| formula | case | theory | remark | core-level Mo 3d5/2 binding energy (from the Fermi level, calibrated to one measured line) [eV] | core-level Mo 3d5/2 binding-energy shift (relative to the substrate's own line) [eV] |
|---|---|---|---|---|---|
| bare Mo(110) surface | surface Mo atom (bonded to 10 Mo, and to Ta and Cl of the adsorbate; level with the adsorbate-free surface's top heavy atom; one of 2 alike) beside the adsorbed product of the step TaCl5 → TaCl4* + Cl*, coverage = 0.89/nm2 | RPBE ΔSCF on r2SCAN+rVV10 geometries | its lab check passed, but had no case like this; the product may have lower forms | 227.57 | -0.33 |